First-principles data

* the aqueous cleavage of the Mo-O bond of MoO2(OH)-OMoO2OH (a cluster model of MoO3) by HCl, 3 further explicit waters, etchant at 1 mol/L, its parts already together, a path on which the metal first binds the new group: ωB97M-V/SMD//B3LYP-D4 (remark: this method missed its lab check; includes the metal's uptake of water; the metal may hold too few waters; forms with a further bridge, which can be much lower, were left out) relative electronic energy of the pre-reactive complex (separated reactants set to zero) -63.3 kJ mol⁻¹, electronic energy of TS1 (Mo–Cl bond formation) relative to the isolated reactants -43.5 kJ mol⁻¹, electronic energy of the first intermediate (bond intact, new non-water ligand on the metal) relative to the separated reactants -91.3 kJ mol⁻¹, second-step (H transfer) transition-state electronic energy relative to the reactants at infinite separation -48.8 kJ mol⁻¹, IM2 electronic energy vs. isolated reactants (non-water ligand added to metal, target bond unbroken) -54.9 kJ mol⁻¹, electronic energy of the third transition state (Mo–O bond breaking) with respect to the separated reactants -4.8 kJ mol⁻¹
* amorphous In-Ga-Zn-O (In:Ga:Zn = 1:2:1), In atom (neighbours O at 2.10, 2.14, 2.16 and 2.17 Å; nearest metal Ga at 2.98 Å; 1.85 Å from the defect) at an O vacancy (charge +1; the missing O was bonded to 1 In and 2 Ga; nearest metals Ga at 1.7 Å, In at 1.8 Å, Ga at 2.8 Å, Zn at 3.3 Å and Ga at 3.4 Å): HSE06 on r2SCAN geometries (remark: not checked against measurements; a learned potential made the glass; this method's Ga and In couplings were 30 to 70% too small in two measured radicals; the isotropic part lacks core polarization; this form is never the stable one in HSE06) ¹¹⁵In isotropic hyperfine coupling constant 2431 MHz, principal value of A(¹¹⁵In) with the smallest magnitude 2361 MHz, intermediate-magnitude principal value of the ¹¹⁵In hyperfine tensor 2364 MHz, ¹¹⁵In hyperfine coupling tensor principal component (largest in magnitude) 2569 MHz
* CHCCHCCCHCHO* → CHCCHCCCHCO* + H* on Ru(10-11): RPBE//rev-vdW-DF2 activation energy from the adsorbed reactant 0.15 eV, saddle-point energy with respect to the gaseous reactant -5.14 eV
* β-Ga₂O₃ (space group C2/m) doped with 1.6×10²¹ cm⁻³ Tl (4.17% substitution on the Ga sublattice), ordered neutral dopants, site CN = 6 (O neighbors), undoped-host lattice (r2SCAN), site sym. m, w/o SOC: HSE06 on r2SCAN geometries (remark: this method missed its lab check; other states lie between the host-like edges) calculated dopant-induced band-gap change ΔE_g between host-derived band edges -0.163 eV
* amorphous HfO2 with 6.7 OH per nm², reaction O-H* + Hf(NMe2)4 → O-Hf(NMe2)3* + HNMe2 (Hf(NMe2)4 = tetrakis(dimethylamido)hafnium) at a full inhibitor layer of acetylacetone (enol) (bound by Hacac + OH* → C5H7O2* + H2O; 3.3 per nm²), 1.19 nm² cell: rev-vdW-DF2//r2SCAN+rVV10 (remark: not checked against measurements; a surface atom is drawn up, over an unknown barrier; from a constrained structure, not a true saddle; one patch of a glass that a learned potential made; the top may be a constrained point on the way into the layer; the true top may be higher) transition-state energy relative to the separated reactants 1.48 eV, energy barrier with respect to the adsorbed state 2.12 eV, E_TS(inhibited) − E_TS(uninhibited), each at its best site 3.15 eV
* *CH₂CC + *O → *CHCC + *OH on Mo(111): harmonic transition-state theory on RPBE//rev-vdW-DF2 log10 k_fwd (s⁻¹ per site, unit coverages) at 200 °C 1.6, log10 k_fwd (s⁻¹ per site, unit coverages) at 300 °C 3.6, log10 k_fwd (s⁻¹ per site, unit coverages) at 400 °C 5.0, log10 k_b (s⁻¹ per site, unit coverages) at 300 °C 6.9
* amorphous In-Zn oxide (In:Zn = 1:3), O atom (bonded to 1 In and 3 Zn; 3.61 Å from the defect) at interstitial H (charge -1; as a hydroxyl; nearest metals Zn at 2.6 Å, In at 2.7 Å, In at 2.8 Å, Zn at 2.9 Å and Zn at 2.9 Å): r2SCAN (remark: such values missed their lab check; a learned potential made the glass; it may ionize in a larger cell; metals trap two of the electrons, and in HSE06 such forms are almost never as stable as charge +1) NQCC C_Q for ¹⁷O -2.44 MHz, asymmetry parameter η of the electric field gradient tensor 0.70
* aqueous conversion of [VOCl2(OH)(H2O)2] (distorted octahedral, singlet) to [VOCl2(OH)(H2O)] (square pyramidal, singlet), liquid water as the balancing species: LC-ωPBE-D3(BJ)/SMD//B3LYP-D4 with no outer waters (remark: not checked against measurements) ΔG°(25 °C) 4.4 kJ mol⁻¹
* perovskite-structured SrTiO₃, (001) film clamped to the lattice of CaRuO3, space group I4cm, pseudocubic axes a ≤ b, single domain at 0 K and fixed strain: PBEsol (remark: the same calculation in r2SCAN+rVV10 missed its lab check; the cell is polar, so this may be a frozen ferroelectric's response; omits the quantum motion that keeps real SrTiO3 non-polar) cross-plane relative permittivity ε_r from the D–E chord between ±1 MV/cm 53.5, electric-field-induced polarisation at 1 MV/cm along the stiffer of the two film-normal directions 3.96 μC/cm², energy density ∫E dP on charging to 1 MV/cm in the stiffer of the two out-of-plane directions 1.92 J/cm³
* bixbyite indium sesquioxide, F–vacancy pair moving on the O sublattice, path: the lowest for long-range travel, charge +3: PBEsol (remark: the pair may not be bound; a rival form or path lies close; not checked against measurements) lowest principal value of the elastic dipole difference, saddle point minus orientation-averaged ground state (positive = expansive) -1.7 eV, middle principal value of the elastic dipole difference between the transition state and the orientational average of the ground state, positive for expansion 4.6 eV, highest principal value of the activation elastic dipole tensor (saddle point minus orientation-averaged ground state, positive for expansion) 5.8 eV
* CH₃N(CH₃)CH₂CHN(C)CH₃* dissociation to CH₃N(CH₂)CH₂CHN(C)CH₃* + H* on the CoAl(110) surface exposing both Al and Co: r2SCAN+rVV10//rev-vdW-DF2 (remark: not checked against measurements; the slab's lower magnetic state isn't used) reaction energy for separately adsorbed reactants and products -0.53 eV
* rutile (titania), substitutional Ag impurity at the Ti site (Ag_Ti): HSE06 d_NN(Ag–O) at q = -2 2.11 angstrom, silver displacement from the lattice site in the -2 charge state 0.00 angstrom, d_NN(Ag–O) at q = -3 2.17 angstrom, silver displacement from the lattice site in the -3 charge state 0.00 angstrom
* WSi2 in I4/mmm, (112) surface, outer planes as cut: W/Si/Si/W at depths of 0.0/0.7/1.3/2.0 Å, axes: 3.2 × 3.2 × 7.9 Å: RPBE//rev-vdW-DF2 (remark: not checked against measurements) E_vac − E_F 3.7 eV; vs expt.: WSi2 (I4/mmm): work function = 4.62 eV
* self-trapped holes (a peroxide at charge +2) in amorphous In-Ga-Zn oxide (In:Ga:Zn = 2:1:3), on atoms within a few Å of an O site at the top of the valence band, originally bonded to Zn at 1.93 Å, In at 2.04 Å, In at 2.07 Å: HISS (remark: a learned potential made the glass; not checked against measurements, and a related check on crystals missed; a single hole may be bound too weakly; one site in one model) (+/2+) double donor level below the conduction band 1.72 eV, (0/+) donor level below the conduction band 2.21 eV, (+/2+) double donor level above the valence band 1.48 eV, (0/+) donor level above the valence band 0.98 eV
* first transition state in the aqueous cleavage of the B-N bond of B(NH2)(OH)-NHB(NH2)2 (a cluster model of boron nitride) by HF with H3O⁺, 3 further explicit waters, etchant at 1 mol/L, its parts already together, associative path; at this point: B-F forms: B3LYP-D4/C-PCM B–N(leaving group) distance 1.429 angstrom, magnitude of the imaginary frequency ν‡ 140 1/cm, incipient B–F bond length 2.196 angstrom, angle between the forming bond and the leaving-group bond 101 degrees
* formation of the SiHCl⁺/I⁻ ion pair in electron collisions with free SiHClI molecules: ωB97M-V//ωB97X-D3(BJ) (remark: not checked against measurements) thermochemical threshold at 0 K 7.91 eV
* bare TiSi₂ (001) substrate (C54 phase), surface Ti atom (bonded to 8 Si, and to O of the adsorbate; level with the adsorbate-free surface's top heavy atom) beside intact adsorbed EtOH, adsorbate coverage of 0.64 per nm²: RPBE ΔSCF on r2SCAN+rVV10 geometries (remark: its lab check passed, but had no case like this; the thin slab distorts; the surface is metastable, as it has a lower form) Ti 2p3/2 binding energy shift relative to the substrate peak 0.66 eV
* pre-reaction complex of the gas-phase reaction Al(CH₃)₃ + SiH₃OSiOSiH₃ → Al(Si(CH₃)(OSiH₃)₂)(CH₃)₂, singlet; second reactant: a molecular model of a twofold Si, which is a silylene; surface modeled: silica: r2SCAN-D4//ωB97X-D3(BJ) (remark: not checked against measurements) ΔH(298 K) relative to separated reactants -68.9 kJ mol⁻¹
* amorphous In-Ga-Zn oxide (In:Ga:Zn = 5:1:3), O atom (neighbours Ga at 1.83 Å (which has 4 O), Zn at 1.95 Å (4 O), In at 2.04 Å (6 O); 2.49 Å from the defect) at interstitial H (charge -1; as H on metal; nearest metals Zn at 1.6 Å, Zn at 1.7 Å, Zn at 2.9 Å, In at 2.9 Å and Ga at 3.0 Å): r2SCAN ΔSCF (remark: not checked against measurements; a learned potential made the glass; usually not the lowest form at this charge; without the cell's charged background, about 0.2 eV higher per unit of positive charge) oxygen 1s core-level binding energy minus its mean value in the film without defects -0.41 eV
* bulk ZrF4 in C2/c, etch reaction ZrF4(s) + H(Me2amd)(g) → ZrF3(Me2amd)(g) + HF(g) (Me2amd = N,N'-dimethylacetamidinate): RPBE//r2SCAN+rVV10 (remark: only r2SCAN+rVV10 has a lab check's verdict) ΔE_overall per atom removed 0.94 eV
* dissociation of RuCl₂(NH₂) into RuCl(NH₂) and Cl in the gas phase: B2GP-PLYP-D3(BJ)//ωB97X-D3(BJ) (remark: not checked against measurements) bond strength (BDE, 0 K) 3.18 eV
* bare Pt(111) surface, O atom (bonded to 3 Pt of the surface) of the adsorbed product of the step MoO2Cl2 → MoOCl2* + O*, adsorbate coverage of 0.94 per nm²: RPBE ΔSCF on r2SCAN+rVV10 geometries (remark: not checked against measurements; the program warned about the relaxation's electronic state; the product may have lower forms) O 1s binding energy shift relative to O bonded to Mo in gas-phase MoO₂Cl₂ (work function of the adsorbate-free surface added) -2.68 eV
* gaseous NiCl2, name: nickel dichloride: binary-encounter-Bethe (BEB) theory on Hartree-Fock orbitals with an ωB97M-V threshold (remark: not checked against measurements; Hartree-Fock's electronic state may differ from DFT's) electron-impact total ionization cross section (TICS) at 100 eV 8.59 Å², electron-impact total ionization cross section (TICS) at 200 eV 6.99 Å², electron-impact total ionization cross section (TICS) at 500 eV 4.29 Å², electron-impact total ionization cross section (TICS) at 1000 eV 2.68 Å²
* gaseous (cyclopentadienyl)tris(dimethylamido)zirconium (ZrCp(NMe2)3), Zr atom (bonded to 3 N and 5 C), isolated, in vacuum: PBEsol ΔSCF on r2SCAN+rVV10 geometries (remark: its lab check passed, but lacked some of these elements; its calibration, in a metal, may not carry over; less sure for a transition metal in a compound) Zr 3d5/2 BE (vs. E_vac, one-point calibration to experiment) 185.19 eV